Simulation summary

Crystal; Symmetry; Theory; Result
GaTi4C2; Cmcm; r²SCAN; "states at the Fermi level per eV per atom of its element (Ti 3d) 0.77; states at the Fermi level per eV per atom of its element (Ga 4s) 0.007; states at the Fermi level per eV per atom of its element (Ga 4p) 0.15; states at the Fermi level per eV per atom of its element (C 2p) 0.075"
Au4PdMg3; P4/mmm; r²SCAN; "mean Bader basin volume (Mg) 5.6 Å³; mean Bader basin volume (Pd) 17.9 Å³; mean Bader basin volume (Au) 25.3 Å³"